Within DFT (PBEsol), WS3 (tungsten sulfide) (No. 129) is found to have an energy per atom referenced to the P6/mmm structure of 3.87 meV per atom.